Simulation summary

[HISS] O vacancy decorated with 2 F atoms in the interfacial region of orthorhombic Hf0.5Zr0.5O2(100) on amorphous Al2O3, 0.0 Å into the a-Al2O3 from interface 1 (remark: one site in one model; includes a wider rearrangement of the stack; involves a charge at which the stack's own anions bond to each other; the same calculation in HSE06 missed its lab check): Fermi energy, from the orthorhombic Hf0.5Zr0.5O2 VBM, at which charge states +2 and 0 are equally stable = 2.10 eV
[TASK] oxygen-vacancy–sulfur complex near the interface of o-Hf0.5Zr0.5O2(100) grown on a-SiO2, at a depth of 0.7 Å in orthorhombic Hf0.5Zr0.5O2, measured from interface 1 (remark: one site in one model; a metastable level in HSE06; the same calculation in HSE06 missed its lab check): Fermi energy, from the orthorhombic Hf0.5Zr0.5O2 VBM, at which charge states +2 and +1 are equally stable = 2.15 eV, Fermi energy, from the orthorhombic Hf0.5Zr0.5O2 VBM, at which charge states +1 and 0 are equally stable = 1.26 eV